At the PBE level, Ti4CoIrNi2Si4 [Pm] shows a mean nearest-neighbour (NN) distance of iridium for a coordination number of 4 of 2.395 Å and a mean nearest-neighbour (NN) distance of cobalt for a coordination number of 4 of 2.352 Å.
According to PBE, Ti$_2$IrNiSi$_2$ [P2$_1$/m] has a mean nearest-neighbour (NN) distance of iridium for a coordination number of 4 of 2.432 Å.